DFT results

We ran DD-RSH-CAM on K at an interstitial site (K_i) in ferroelectric orthorhombic zirconium(IV) oxide (remark: this charge state isn't settled) and found that its shortest K–O separation, defect charge -1 is 2.28 angstrom and its shortest K–O separation, defect charge -3 is 2.37 angstrom.